Computed values

formula & symmetry & system & method & remark & result \\
\hline
a-InGaZnO4 model prepared by cooling at 270 K/ps & - & O atom (neighbours Zn at 1.93 Å (which has 4 O), Zn at 1.98 Å (5 O), Ga at 2.07 Å (6 O), In at 2.11 Å (6 O)), quenched sample no. 1, free of defects, convolved with a 1 eV broadening function, energies calibrated on the observed peak of ZnO & LAK with a full core hole on r2SCAN geometries & not checked against measurements; a learned potential made the glass & O K-edge XAS peak cross-section (1st of 3 peaks) 1.23 Mb; oxygen K-edge photoabsorption cross section at peak 2 of 3 0.64 Mb; O K-edge XAS peak height (absolute cross section, 3rd of 3 peaks) 0.62 Mb \\
hydroxylated (0001) surface of α-Al2O3 with a bridging OH density of 15.3 nm⁻² & - & reaction O-H* + Si2H6 → O-SiH3* + SiH4 (first ligand exchange), cell cross-section 1.37 nm² parallel to the surface & rev-vdW-DF2//r2SCAN+rVV10 & not checked against measurements & binding energy before reaction (negative if bound) -0.36 eV; net reaction energy including product desorption, from separated reactants to separated products 0.55 eV; reaction energy at the most stable site found, from separated reactants to separated products -1.05 eV; reaction energy to the adsorbed product state, referenced to the separated reactants, before desorption 0.25 eV; E_des (product) 0.30 eV \\
Pca21-phase ZrO2 doped with 3.12% Gd and 3.12% Ga (cation-site basis) and containing 1.56% compensating O vacancies (O-site basis) & - & fully relaxed at zero stress, one Zr30GdGaO63 special quasirandom structure, uniform switching path that exchanges the polar and spacer layers & r2SCAN+rVV10 & - & mean anion–cation relative displacement 0.516 Å; Z* of an anion averaged over its travel -1.98 e \\
α-quartz germanium dioxide & P3_121, no. 152 & interstitial Ru atom & r2SCAN & the spin is unsure; a lower state may be missing & number of unpaired electrons in the +5 charge state 3; number of unpaired electrons in the +2 charge state 0.0; number of unpaired electrons in the +1 charge state 1; number of unpaired electrons in the 0 charge state 0.0; μ_Ru in the PAW sphere at defect charge state q = +5 1.95 μ_B; μ_Ru in the PAW sphere at defect charge state q = +1 0.89 μ_B \\
Ga + Se system (two neutral atoms in free space) & - & state: lowest found, energy reference: free atoms & scalar-relativistic LDA & not checked against measurements & pair potential V(r) at r = 0.25 Å 10666.6 eV; pair potential V(r) at r = 0.3 Å 6987.5 eV; pair potential V(r) at r = 0.35 Å 4614.9 eV; pair potential V(r) at r = 0.4 Å 3188.6 eV; pair potential V(r) at r = 0.45 Å 2287.7 eV; pair potential V(r) at r = 0.5 Å 1664.3 eV \\
boron carbide (B4C) & Cm, no. 8 & interstitial Al atom & G₀W₀@r2SCAN + r2SCAN relaxation energies & a lower state may be missing; a charge may not be stable; the host's gap may be too narrow; not converged with the cell's size; not checked against measurements & charge-state transition level (2+/1+) referenced to the VBM 1.54 eV \\
the gas-phase dissociation TiCl3(OH)⁻ → TiCl3 + OH⁻ & - & - & ωB97M-V//ωB97X-D3(BJ) & not checked against measurements & dissociation energy at 0 K 5.05 eV \\
polar o-Hf0.5Zr0.5O2 with 6.25% of the cations replaced by Ti & - & Hf15Zr15Ti2O64 SQS (one configuration), (111) film strained biaxially by 0%, collective polarization reversal, o-t-o path & r2SCAN+rVV10 & this method missed its lab check; real films switch at far lower fields & intrinsic coercive field for forward switching, from the steepest slope of the energy path 12.3 MV/cm; intrinsic coercive field from max. dE/dP along the path, backward switching 13.8 MV/cm \\
β-silicon nitride & - & Sb incorporated on the N sublattice, N site, CN = 3 (Si), d_avg = 1.74 Å, M = 1 μB (q = -1), 0 μB (q = -2), metastable at q = -2 & HISS & it has rearranged away from the named sites; one charge is never the lowest (negative U); such barriers missed their lab check, and real ones can be far lower & classical activation energy for electron capture at charge -1, from the CC diagram 0.00 eV; ΔE_b for e⁻ capture (Marcus), initial charge state -1 0.01 eV; hole capture barrier from Marcus theory (initial charge state -2) 1.97 eV \\
amorphous In-Ga-Zn-O (In:Ga:Zn = 3:1:2) & - & In atom (bonded to 4 O at 2.05 to 2.15 Å), defect-free, melt-quenched sample 1 & r2SCAN & such values missed their lab check, which had only other elements; a learned potential made the glass; the sign means little, as η is near 1 & ¹¹⁵In nuclear quadrupole coupling constant (C_Q) 266 MHz; electric field gradient asymmetry parameter 0.95 \\
reaction Hf(N(CH3)2)* → Hf* + N(CH3)2* on Si-terminated HfSi(210) (axes b < c < a) & - & - & RPBE//rev-vdW-DF2 & this method puts whole depositions too far uphill & energy change of the surface reaction, each species adsorbed on its own 0.87 eV \\
Si-N bond-breaking reaction in wet etching of silicon nitride by aqueous F⁻ (cluster model Si(NH2)2(OH)-NHSiH3) & - & 3 additional explicit water molecules, 1 M etchant, associative mechanism & ωB97M-V/SMD//B3LYP-D4 & this method missed its lab check & G(product complex) − G(separated reactants) at 25 °C 13.5 kJ mol⁻¹ \\
Heusler Cu2HfAl & - & - & RPBE & not checked against measurements & specific Sharvin conductance, (001) plane 0.580 ×10¹⁵ S/m²; specific Sharvin conductance, (110) plane 0.616 ×10¹⁵ S/m²; specific Sharvin conductance, (111) plane 0.655 ×10¹⁵ S/m²; direction-averaged specific Sharvin conductance 0.620 ×10¹⁵ S/m² \\
interstitial H in amorphous In-Ga-Zn-O with an In:Ga:Zn atomic ratio of 3:1:1 & - & mean over samples, Fermi level at the conduction band minimum, against ½H2 & DD-PBE0 & a learned potential made the glass; the activation energy is too high, to judge by measurements & E_f + E_m (lowest formation energy, long-range migration barrier), q = +1 0.37 eV \\
gas-phase reaction Zr(iPr)(OMe)3 → ZrH(OMe)3 + propene & - & - & CCSD(T)//PBE0-D3(BJ) & not checked against measurements & reaction enthalpy at 298 K 99.9 kJ mol⁻¹ \\
the gas-phase dissociative ionization e⁻ + SiHCl3 → SiHCl2⁺ + Cl + 2 e⁻ & - & - & B2GP-PLYP-D3(BJ)//ωB97X-D3(BJ) & not checked against measurements & thermochemical threshold E_th(0 K) 12.41 eV \\
H + Lu system (two neutral atoms in free space) & - & state: lowest found, energy reference: free atoms & scalar-relativistic Hartree-Fock & not checked against measurements & pair potential V(r) at r = 0.7 Å 42.07 eV; pair potential V(r) at r = 0.8 Å 25.90 eV; pair potential V(r) at r = 0.9 Å 16.30 eV; pair potential V(r) at r = 1 Å 10.20 eV; pair potential V(r) at r = 1.1 Å 6.107 eV; pair potential V(r) at r = 1.2 Å 3.251 eV \\
gaseous Mg(O2CH)2 & - & name: bis(formato)magnesium & r2SCAN-D4//ωB97X-D3(BJ) & not checked against measurements; an electronic state is unsure & first vertical ionization energy 10.59 eV \\
the gas-phase dissociation InMe2I⁺ → InMe2⁺ + I & - & - & ωB97M-V//ωB97X-D3(BJ) & not checked against measurements & dissociation energy at 0 K 0.50 eV \\
CCCCC* on Co/Si-terminated CoSi(100) & - & - & rev-vdW-DF2 & this method missed its lab check & formation energy relative to CH4(g) and H2(g) 9.80 eV \\
amorphous HfO2 with 6.7 OH per nm² & - & reaction TiCl4 → TiCl3* + Cl*, 1.19 nm² cell & r2SCAN+rVV10 & one patch of a glass that a learned potential made; other bonds change too & Bader charge of the reacting Hf atom at the transition state 2.73 e; Bader charge of the reacting O atom at the transition state -1.04 e; Bader charge of the reacting Ti atom at the transition state 2.16 e; Bader charge of the reacting Cl atom at the transition state -0.72 e \\
bare Mo(110) slab & - & tricarbonyl(trimethylenemethane)ruthenium adsorbed on a full inhibitor layer of ethanol (bound by EtOH → C2H5O* + ½ H2; 5.9 per nm²), 1.54 nm² surface unit cell, gas-phase pressure of 10 Pa & transition-state theory on optB88-vdW//r2SCAN+rVV10 & not checked against measurements; it binds more strongly between the inhibitors; with estimated vibrations & log10 of the equilibrium site occupancy (fraction of sites) by the intact molecule at 250 °C, neglecting reactions -9.3 \\
amorphous In-Ga oxide (In:Ga = 1:1) & - & O atom (bonded to 3 In and 1 Ga; 2.94 Å from the defect) at an O vacancy holding one H (charge -1; as H on metal; the missing O was bonded to 1 In and 2 Ga; nearest metals Ga at 1.9 Å, Ga at 2.0 Å, In at 2.2 Å, In at 3.1 Å and Ga at 3.2 Å) & LAK on r2SCAN geometries & such values missed their lab check; a learned potential made the glass; it may ionize in a larger cell; metals trap two of the electrons, and in HSE06 such forms are almost never as stable as charge +1 & oxygen-17 quadrupolar coupling C_Q 1.96 MHz \\
diamond cubic Si & Fd-3m & Sn on Si's site next to a vacancy of Si, in its lowest form at each charge & DD-r2SCAN & - & lowest principal value of the elastic dipole tensor for q = -1, E_F = E_VBM (positive = expansive) -20.3 eV; intermediate principal value of the force dipole tensor (elastic dipole, positive for dilation of the crystal) in the -1 charge state, E_F at the valence band top -2.5 eV; maximum eigenvalue of the elastic dipole tensor P_ij for q = -1 and E_F = E_VBM (positive = expansive) 2.4 eV \\
polar orthorhombic Hf0.5Zr0.5O2 (space group 29) with cation-site Ga at 6.25% and compensating O vacancies on 1.56% of the O sublattice & - & (001) thin film under -1% epitaxial strain, equal biaxial, one Hf15Zr15Ga2O63 SQS supercell, single-domain, Cartesian 1 along the longest lattice vector of the polar cell, 3 along +P with fluorite as the zero of polarization & PBEsol & not checked against measurements & elastic tensor component C44 71 GPa; elastic tensor component C55 71 GPa; elastic tensor component C66 112 GPa \\
solid Rh(C16H27)(C2H4)2 (C16H27 has SMILES Cc1c(C(C)C)c(C(C)C)[c-](C)c1C(C)C) & - & molecular crystal, space group P21/c, 4 formula units per primitive cell & rev-vdW-DF2 & - & mass density 1.354 g/cm3; lattice parameter (unique axis) 16.253 Å \\
R3m InGaZnO4 with 25% of the In atoms replaced by Sn (3.1×10²¹ cm⁻³) & - & layered Ga/Zn ordering, periodically repeated neutral impurities, r2SCAN lattice of the pure host crystal, spin-orbit coupling not included & r2SCAN & the same calculation in HSE06 missed its lab check & electron optical effective mass 0.658 m_e; ω_p (unscreened) 2.53 eV \\
CH3OH on Ru(0001) with preadsorbed ethylbenzene (1.3 molecules/nm²) & - & 1.59 nm² cell, PhEt: ethylbenzene & RPBE//rev-vdW-DF2 & the same calculation in rev-vdW-DF2 missed its lab check on clean surfaces; the clean surface's cell may differ in width & ΔΔE_ads vs. clean surface (positive = weaker binding) 0.15 eV \\
the gas-phase dissociative ionization e⁻ + SnHCl3 → SnCl3⁺ + H + 2 e⁻ & - & - & CCSD(T)//ωB97X-D3(BJ) & not checked against measurements & thermochemical threshold E_th(0 K) 11.64 eV \\
zincblende Al0.67Sc0.33N containing compensating cation vacancies (4.17% of cation sites) and nitrogen vacancies (4.17% of nitrogen sites) & - & no applied stress, one SQS realization with cell contents Al30Sc16N46 & PBEsol & - & unit-cell dimension a 4.529 Å \\
(120)-twin boundary in the C54 form of TiSi2 & - & axis convention a < b < c (shortest to longest) & RPBE & not checked against measurements; a lower structure may exist & work of separation, W_sep 2.42 J/m² \\
Ta grown pseudomorphically on Au(111) & - & - & RPBE & the same calculation in r2SCAN+rVV10 missed its lab check on wetting & incremental formation energy per atom of layer 1 vs. unstrained bulk metal (negative values indicate wetting) 1.00 eV; incremental formation energy per atom of layer 2 vs. unstrained bulk metal -0.19 eV; incremental formation energy per atom of layer 3 vs. unstrained bulk metal 0.10 eV; energy per unit area to cover the bare substrate with one monolayer taken from the bulk metal 2.10 J/m²; monolayer binding energy per adatom, relative to atoms in vacuum, for the first ML (> 0 if bound) 6.47 eV; energy per film atom to move the first monolayer from on top of the substrate to just below its top layer -0.99 eV \\